Mg on Zr's site in a stack of monoclinic ZrO2(010) between TiN(001) electrodes with 5.5 more O per nm² (3.2 Å from the electrode's outer plane at interface 1, in the monoclinic ZrO2, at a site bonded to 7 O, 9.2×10¹³ per cm²) was studied in LAK (remark: one site in one model; not checked against measurements), where its formation energy at the electrode's Fermi level (against hcp Mg and hcp Zr) equals 2.14 eV. substitutional F at the O site in an amorphous HfO₂ stack between TiN(001) electrodes (2.0 Å from the outermost atomic plane of the electrode at interface 1, coordinated by 2 Hf and 1 Ti, 8.6×10¹³ cm⁻²) was studied in HSE06 (remark: one site in one model; not checked against measurements), where its defect formation energy at the electrode Fermi level, referenced to F₂ and O₂ molecules equals 0.57 eV. Within r2SCAN, O on C's site in a stack of amorphous HfO2 between Ti3AlC(001) electrodes (2.0 Å inside the electrode from interface 1, at a site bonded to 6 Ti, 7.2×10¹³ per cm²) (remark: one site in one model; not checked against measurements) is found to have a formation energy at the electrode's Fermi level (against O2 molecules and graphite) of -3.34 eV. Within HSE06, substitutional O at the N site in an amorphous HfO₂ stack between TaN(001) electrodes (at a depth of 4.5 Å into the electrode from interface 1, bonded to 6 Ta, 8.0×10¹³ cm⁻²) (remark: one site in one model; not checked against measurements) is found to have a defect formation energy at the electrode Fermi level, referenced to O₂ and N₂ molecules of -0.72 eV. Cl in place of O in the a-Al₂O₃ stack between TaN(001) electrodes, with an added 4.8 O/nm² (2.0 Å from the outermost atomic plane of the electrode at interface 1, coordinated by 2 Al and 1 Ta, 8.0×10¹³ cm⁻²) was studied in LAK (remark: one site in one model; not checked against measurements), where its defect formation energy at the electrode Fermi level, referenced to Cl₂ and O₂ molecules equals 3.89 eV. Within HSE06, interstitial O in a stack of amorphous Ta2O5 between TiN(001) electrodes with 5.2 more O per nm² (2.3 Å inside the electrode from interface 1, 8.6×10¹³ per cm²) (remark: one site in one model; the defect moves or rebonds away from this site; includes a wider rearrangement of the stack; not checked against measurements) is found to have a formation energy at the metal gate Fermi level, chemical potential from O₂ molecules of 0.23 eV. an O vacancy in a stack of amorphous HfO2 between W(110) electrodes (1.3 Å from the electrode's outer plane at interface 2, at a site bonded to 1 Hf + 3 W, 8.8×10¹³ per cm²) was studied in LAK (remark: one site in one model; not checked against measurements), where its formation energy at the metal gate Fermi level, chemical potential from O₂ molecules equals 4.25 eV, its energy to transfer this site's O into an inner interstitial site of the electrode (negative if energetically favourable) equals 4.91 eV and its energy change on moving this site's O atom to the closer interface (negative if energetically favorable) equals -0.81 eV. Within r2SCAN, F_i in the Ru(0001)/a-SiO₂/Ru(0001) stack with 1.1 excess O per nm² (in the electrode, 3.5 Å from interface 2, 10.5×10¹³ cm⁻²) (remark: one site in one model; not checked against measurements) is found to have a formation energy at the metal gate Fermi level, chemical potential from F₂ molecules of 2.49 eV. C_O in an amorphous-Al₂O₃ stack between Mo(110) electrodes carrying 6.2×10¹⁴ additional O per cm² (within the amorphous Al₂O₃ layer, d = 8.9 Å from the electrode's outermost plane, interface 1, 3 Al neighbours, 8.9×10¹³ cm^-2) was studied in LAK (remark: one site in one model; a lone defect's would differ; not checked against measurements), where its formation energy at the electrode Fermi level, referenced to graphite and molecular O₂ equals 8.03 eV. N interstitial in an electrode/dielectric/electrode stack of amorphous Al₂O₃ between TiN(001) (separation of 1.7 Å from the electrode's top atomic plane facing interface 1, areal concentration 8.6×10¹³ cm⁻²) was studied in HSE06 (remark: one site in one model; includes a wider rearrangement of the stack; not checked against measurements), where its formation energy at the metal gate Fermi level, chemical potential from N₂ molecules equals 0.74 eV. an O vacancy in a stack of monoclinic HfO₂(001) sandwiched between TaC(001) electrodes (2.1 Å from the outermost atomic plane of the electrode at interface 2, coordinated by 2 Hf and 1 Ta, 7.5×10¹³ cm⁻²) was studied in r2SCAN (remark: one site in one model; includes another atom's leaving its site; not checked against measurements), where its formation energy at the metal gate Fermi level, chemical potential from O₂ molecules equals 4.84 eV, its energy to transfer this site's O into an inner interstitial site of the electrode (negative if energetically favourable) equals 6.06 eV, its oxygen scavenging energy of this site, with the O filling an existing C vacancy of the electrode (negative = favorable) equals 2.02 eV and its energy change on moving this site's O atom to the closer interface (negative if energetically favorable) equals -0.04 eV. H interstitial in an Ru(0001)/amorphous HfO₂/Ru(0001) stack (separation of 1.1 Å from the electrode's top atomic plane facing interface 1, areal concentration 10.5×10¹³ cm⁻²) was studied in HSE06 (remark: one site in one model; run without spin; not checked against measurements), where its formation energy at the metal gate Fermi level, chemical potential from H₂ molecules equals -0.54 eV. interstitial C in a stack of orthorhombic Hf0.5Zr0.5O2 between TiN(111) electrodes with 5.6 more O per nm² (1.4 Å from the electrode's outer plane at interface 1, 6.3×10¹³ per cm²) was studied in HSE06 (remark: one site in one model; the defect moves or rebonds away from this site; run without spin; not checked against measurements), where its formation energy at the electrode's Fermi level (against graphite) equals -1.10 eV. interstitial H in a stack of monoclinic HfO2(010) between Mo(110) electrodes (10.2 Å from the electrode's outer plane at interface 1, in the monoclinic HfO2, 9.4×10¹³ per cm²) was studied in r2SCAN (remark: one site in one model; only one void was searched; not checked against measurements), where its formation energy at the metal gate Fermi level, chemical potential from H₂ molecules equals 1.23 eV. interstitial O in a stack of orthorhombic Hf0.5Zr0.5O2 between W(001) electrodes with 6.0 more O per nm² (separation of 1.9 Å from the electrode's top atomic plane facing interface 1, areal concentration 7.5×10¹³ cm⁻²) was studied in HSE06 (remark: one site in one model; the defect moves or rebonds away from this site; not checked against measurements), where its formation energy at the metal gate Fermi level, chemical potential from O₂ molecules equals -3.87 eV. Al on Hf's site in a stack of amorphous HfO2 between Pt(111) electrodes (3.1 Å from the electrode's outer plane at interface 1, in the amorphous HfO2, at a site bonded to 6 O, 9.9×10¹³ per cm²) was studied in r2SCAN (remark: one site in one model; not checked against measurements), where its formation energy at the electrode's Fermi level, against fcc Al and hcp Hf equals 2.28 eV. Within PBEsol, the O vacancy in W(110)/a-Al₂O₃/W(110) with Δn_O = +6.2 nm⁻² (1.4 Å from the outermost atomic plane of the electrode at interface 2, coordinated by 1 Al and 3 W, 8.8×10¹³ cm⁻²) (remark: one site in one model; not checked against measurements) is found to have a formation energy at the metal gate Fermi level, chemical potential from O₂ molecules of 4.09 eV, an energy to transfer this site's O into an inner interstitial site of the electrode (negative if energetically favourable) of 4.25 eV and an energy change on moving this site's O atom to the closer interface (negative if energetically favorable) of 0.10 eV. V_O defect in a stack of a-SiO₂ sandwiched between TiN(001) electrodes, with added O at an areal density of 1.7 nm⁻² (within the amorphous SiO₂ layer, d = 3.8 Å from the electrode's outermost plane, interface 2, 2 Si neighbours, 8.6×10¹³ cm^-2) was studied in HSE06 (remark: one site in one model; not checked against measurements), where its formation energy at the metal gate Fermi level, chemical potential from O₂ molecules equals 4.83 eV, its electrode scavenging energy for this O, substituting an interior N that is pushed to or towards the interface, negative if favorable equals 3.26 eV, its oxygen scavenging energy of this site, with the O filling an existing N vacancy of the electrode (negative = favorable) equals 0.68 eV and its energy change on moving this site's O atom to the closer interface (negative if energetically favorable) equals 0.59 eV. Within LAK, interstitial N in a stack of amorphous SiO2 between Mo(110) electrodes with 1.8 more O per nm² (in the electrode's outer plane at interface 1, 8.9×10¹³ per cm²) (remark: one site in one model; includes a wider rearrangement of the stack; not checked against measurements) is found to have a formation energy at the metal gate Fermi level, chemical potential from N₂ molecules of -1.47 eV. Within r2SCAN, H interstitial in an Ru(0001)/amorphous Al₂O₃/Ru(0001) stack (separation of 1.1 Å from the electrode's top atomic plane facing interface 1, areal concentration 10.5×10¹³ cm⁻²) (remark: one site in one model; not checked against measurements) is found to have a formation energy at the metal gate Fermi level, chemical potential from H₂ molecules of -0.66 eV.